First-principles data

Task: estimate the r²SCAN+rVV10 result for SrGa₄(101) [I4/mmm] on top of Sr₂SnS₄(100) [Ama2] (remark: this method failed a lab check: work of separation).
Answer: work of separation (WoS) 1.18 J/m²